| Compound | Symmetry | Theory | Formation enthalpy [eV per atom] |
|---|---|---|---|
| CeFe2Br8 | C2/m | r²SCAN+U+rVV10 | -1.16 |